According to DFT (r2SCAN), a (311) slab of IrSn2 (space group Fm-3m, #225) (thickness t = 7.7 Å) has a work function of 4.64 eV.
According to WC, a (311) slab of L12 Ni3Ge (thickness t = 6.4 Å) has a work function of 4.47 eV.
According to DFT (r2SCAN), a (110) slab of CaTi2Ir3 (space group P4/mmm, #123) (thickness t = 8.6 Å) has a work function of 3.97 eV.
According to hybrid DFT (HSE06), a (010) slab of La3Al2Sn2 (space group Immm, #71) (thickness t = 9.1 Å) has a work function of 3.47 eV.